Task: estimate the HSE06 result for oxygen vacancy near the a-Al2O3/a-InGaZn4O7 interface (3.8 Å into the amorphous InGaZn4O7 from interface 2, at a site bonded to 1 Ga + 1 In + 1 Zn) (remark: one site in one model; the glass itself may hold the carrier; the defect moves or rebonds away from this site; a nearby site is lower; a lower state of another sort isn't counted; not converged with the cell's size; a lower structure may be missing; this method missed its lab check).
Answer: defect level (+2/0) above EV of a-InGaZn4O7 1.76 eV, Ec − E(+2/0), amorphous InGaZn4O7 0.71 eV, defect level (+2/0) above EV of a-Al2O3 1.97 eV and Ec − E(+2/0), amorphous Al2O3 3.47 eV

Q: What does r2SCAN give for V_O–N complex near the a-HfO2/a-InGaZn4O7 interface (6.7 Å into the amorphous InGaZn4O7 from interface 1) (remark: one site in one model; a metastable level in HSE06; the glass itself may hold the carrier; the same calculation in HSE06 missed its lab check)?
A: The defect level (0/-1) above EV of a-InGaZn4O7 is 0.76 eV.